HCOOH* dissociation to HCOO* and H* on the Rh(211) surface at a Cp precoverage of 1.7 nm⁻², 1.78 nm² cell by rev-vdW-DF2 (remark: the search may have missed a lower arrangement of the layer) → O-H distance in the transition state (breaking bond) 1.46 Å, magnitude of the transition state's imaginary frequency (rigid slab) 529 cm-1, net Bader charge on the adsorbate in the transition state -0.37 e, zero-point correction to the forward barrier -0.19 eV
reaction CH₃CH₂OH* → CH₃CH₂O* + H* on Ir(111) precovered with 1.9 hfac per nm², 1.61 nm² cell, hfac: hexafluoroacetylacetonate by rev-vdW-DF2 → O-H distance in the transition state (breaking bond) 1.47 Å, magnitude of the transition state's imaginary frequency (rigid slab) 907 cm-1, net Bader charge on the adsorbate in the transition state -0.11 e, zero-point correction to the forward barrier -0.21 eV